DFT results

With r²SCAN+rVV10, we obtain for PrSmS3(101) [Pnma] a surface energy of 0.85 J/m^2.
Calculations on Ni2InNbO6 [R3] with r²SCAN+U yield a net spin moment of 0.00 μ_B/atom.
Calculations on MgCr2Se4 [C2/m] with r2SCAN yield a K0 of 61 GPa.
Calculations on Ag2GaAlTe4 [I-4] (temperature: 300) with HSE06 yield a highest principal lattice thermal conductivity at 300 K from the Peierls–Boltzmann equation with the HSE06 hybrid functional of 2.03 W/m-K, an isotropic average of κl at 300 K in the absence of isotopic disorder (HSE06 Boltzmann transport calculation) of 2.01 W/m-K, a fraction of the scattering of heat-carrying phonons arising from four-phonon (4ph) processes in an HSE06 Boltzmann transport calculation at 300 K of 21.6 %, a Λ50 at 300 K (phonon BTE, HSE06) of 98.5 nm, a 300 K lattice thermal conductivity (LTC) along a from the Peierls–Boltzmann equation using HSE06 of 2.03 W/m-K and a HSE06 phonon thermal conductivity in the b direction at 300 K from Boltzmann transport theory of 2.03 W/m-K.
Calculations on Fe2Mo3O12 [Pbcn] with derived from Berry phases for the Born charges (r²SCAN+U) yield a largest principal Born effective charge of Mo of 5.23 e.
With HSE06, we obtain for Y2TeS2 [Immm] a calculated VBM–CBM gap of 2.63 eV.
With r2SCAN, we obtain for Ta4N5(130) [I4/m] a work function of 3.14 eV.
With r²SCAN+rVV10, we obtain for In4AsP3 [Amm2] a K0 of 68 GPa.
Calculations on jeppeite (K2Ti6O13) with r²SCANh (remark: without LO-TO splitting) yield a highest Γ-point phonon frequency of 938 cm^-1.
Calculations on FeAlTiO5 [Cmc21] with r²SCAN+U yield a formation energy per atom of -2.80 eV per atom.
With HSE06, we obtain for BiZn2VO6 [P-1] a highest principal lattice thermal conductivity at 300 K from the Peierls–Boltzmann equation with the HSE06 hybrid functional of 1.91 W/m-K.
With HSE06, we obtain for Sm6WO12 [R-3] (remark: 4f levels left out) a calculated VBM–CBM gap of 4.40 eV.
With r²SCAN+rVV10, from the optical spectrum, we obtain for TaV4Sb4 [I4/m] a plasma frequency of the Drude term of 1.42 eV.
Calculations on BaAlGe [P-6m2] with r2SCAN yield a K0 of 48 GPa.
With optB86b-vdW, we obtain for SnTe2 [R-3m] a volume of 31.4 Å^3/atom.
Calculations on MgTaN2 [R-3m] with r2SCAN yield a volumetric mass density of 9.34 g/cm^3, an energy relative to competing phases of 95 meV per atom, an atomization energy per atom of 6.08 eV per atom and a DOS at EF of 0.25 per eV per atom.
With r2SCAN, we obtain for Pd5AgP [P4/mmm] an avg. imaginary dielectric constant from band-to-band transitions (800–2500 nm) of 34.7, a mean absorption cross section per unit volume of a small sphere in water at wavelengths from 700 to 1350 nm of 5.1 μm² per μm³ and a mean absorption cross section per unit volume of a small sphere in water at wavelengths from 400 to 700 nm of 17.7 μm² per μm³.
With phonons alone in r²SCAN, at 300 K, we obtain for Pd2In3 [P-3m1] an electron λ_mfp (300 K, r2SCAN) of 17.6 nm.
Calculations on Lu3AlO6 [R-3] with r2SCAN yield a max. principal κL (300 K, BTE, r2SCAN) of 11.95 W/m-K and an increase in κL from natural abundance to isotopically pure at 300 K in r2SCAN of 0.02 %.
With r²SCAN with independent particles and HSE06's gap, at long wavelengths, we obtain for In3GaSb4 [I-42m] a static birefringence Δn (IPA) of 0.006 and a long-wavelength refractive index (IPA) of 3.63.
With Boltzmann equation in r²SCAN, we obtain for monoclinic Na3AlF6 a proportion of κL due to wave-like phonon tunnelling at 300 K (Boltzmann equation, r2SCAN) of 39.21 %, a maximum-to-minimum directional phonon thermal conductivity ratio at 300 K from the r²SCAN functional of 1.1, a lowest directional κL at 300 K (r2SCAN) of 1.40 W/m-K, a mode-averaged phonon linewidth normalized by frequency at 300 K with the r2SCAN meta-GGA of 7.4 % and a BTE-calculated mean phonon thermal conductivity κph at 300 K using the r²SCAN functional of 1.48 W/m-K.
With r²SCAN+rVV10, we obtain for MnInAlS4 [I-4] a highest magnetic moment on any atom of 4.20 Bohr magnetons, a saturation magnetization of 0.00 T and a magnetic energy difference ΔE = E_other − EFM (lowest-energy other order) of -6 meV per magnetic atom.
Calculations on BaNb2O6 [Pbam] with r2SCAN yield a κ_lat along the a axis at 300 K from the phonon Boltzmann equation in r2SCAN of 2.20 W/m-K, a b-axis κl at T = 300 K obtained by solving the BTE with the r²SCAN functional of 1.89 W/m-K, a lattice thermal conductivity κL in the c direction at 300 K from the phonon BTE with the r2SCAN functional of 6.88 W/m-K, a r2SCAN BTE mean free path Λ50 at 50% thermal conductivity accumulation at 300 K of 5.4 nm, an isotropic average of the lattice thermal conductivity tensor at 300 K without isotopic disorder (phonon Boltzmann equation, r2SCAN meta-GGA) of 3.66 W/m-K and a relative weight of four-phonon processes in the scattering of heat-conducting phonons at 300 K (r2SCAN Boltzmann transport) of 9.6 %.
Calculations on Tl4Mg3F10 [I4/mmm] with HSE06+D3 yield a formation energy per atom of -2.79 eV per atom.
With HSE06, we obtain for RbCdScTe3 [Cmcm] a calculated smallest direct band-gap energy Eg,dir of 1.81 eV.
Calculations on VCoAs [Pnma] with r²SCAN, Reuss's bound at 300 K yield a r2SCAN Reuss-averaged bulk modulus at 300 K of 161.6 GPa.
With HSE06, we obtain for Ba2LaTaO6 [C2/m] a calculated smallest direct band-gap energy Eg,dir of 5.20 eV and a calculated band-gap energy (incl. SOC) of 5.08 eV.
Calculations on orthorhombic Y3Ge5 with r²SCAN with the coupling to phonons yield an electronic heat capacity coefficient γel (r2SCAN functional) of 13.85 mJ/(mol K²).
With HSE06, we obtain for Sr2PdO3 [Immm] a calculated VBM–CBM gap of 2.07 eV.
With r²SCAN, with independent particles, we obtain for Sc3Zn2Al [Cmmm] a k_film(193 nm) of 2.78 and a refractive index n of the film at 193 nm of 1.48.
Calculations on La4AuTe3 [Cmmm] with r2SCAN yield a formation energy per atom of -1.59 eV per atom.
Calculations on CdSnSb2 [I-42d] with r2SCAN yield a K0 of 43 GPa.